Computed values

CaHfPt2Ti (#119) by r²SCAN -> near-Fermi-level density of states (DOS, window half-width ≈ 0.2 eV) 0.539 states/eV per atom, orientationally averaged unscreened plasma frequency 2.979 eV, basal-plane Drude plasma energy ħω_p 2.757 eV, c-axis Drude plasma frequency 3.381 eV, bulk resistivity × MFP, directional mean 23.16 10⁻¹⁶ Ω m², ρλ perpendicular to the c-axis 28.80 10⁻¹⁶ Ω m²
GeO8SSe (#8) by r2SCAN+D3(BJ) -> electron effective mass m* 0.70 mₑ
VZr3Ti2N6 (P-3m1) by GGA-PBEsol -> C33 468.8 GPa, C44 205.6 GPa, Poisson's ratio from the Hill-averaged bulk and shear moduli 0.249, polycrystalline P-wave velocity 8.677 km/s, transverse elastic wave velocity in the polycrystal 5.013 km/s, Debye temperature from elastic constants 759.0 K
WMoSe2S2 (P1) by r2SCAN+D3(BJ) -> crystal density 7.218 g/cc, mean distance to the closest neighbouring atom 2.439 Å, cell parameter a 6.460 Å, b-axis length 6.461 Å, c-axis lattice parameter 6.627 Å, mean bond length at the Se site for 3-fold coordination 2.529 Å
PtS (#131) by LAK -> calculated VBM–CBM gap 0.80 eV; vs expt.: band gap 0.64 eV (thermal gap)
TaSnS2Se2 (C2/m) by r2SCAN+rVV10 -> cell parameter a 6.205 Å, b-axis length 3.581 Å, c-axis lattice parameter 12.17 Å, crystal density 6.407 g/cc, mean distance to the closest neighbouring atom 2.580 Å, mean bond length at the Ta site for 6-fold coordination 2.609 Å
Au3La2Si (#25) by LAK (remark: doubtful: it includes the strain energy of another functional's geometry) -> E_f -0.84 eV/atom
AlCV2 MAX phase by HISS -> lowest optical-branch frequency at the BZ center (negative for an imaginary mode) 117.7 cm-1
GeMgP2 (#115) by PET-OMat-S (machine-learned potential) -> average κ_L at 300 K 24.18 W m⁻¹ K⁻¹, κ_L perpendicular to c at 300 K 27.02 W m⁻¹ K⁻¹, κ_ph ∥ c at 300 K 18.50 W m⁻¹ K⁻¹, average lattice thermal conductivity of the isotopically pure crystal at 300 K 25.55 W m⁻¹ K⁻¹
PdPt3Zn4 (P4/mmm) by PET-OMAD-S (machine-learned potential) -> lowest optical-branch frequency at the BZ center (negative for an imaginary mode) 51.13 cm-1
SrCa3Mg6Ga2 (R3m) by r2SCAN+SOC -> E_f -0.21 eV/atom
Ti3TeSe5 (P31m) by rVV10 -> volume 23.5 Å^3/atom
Li2N2Si (#139) by LDA -> lowest optical-branch frequency at the BZ center (negative for an imaginary mode) 213.3 cm-1
AlIrF6 (R-3) by DD-r2SCANH -> calculated VBM–CBM gap 6.99 eV
CaIn2O4 (#63) by LDA -> E_f -2.25 eV/atom
BeSe4TeZn4 (#44) by evGW0@r2SCAN -> calculated VBM–CBM gap 2.63 eV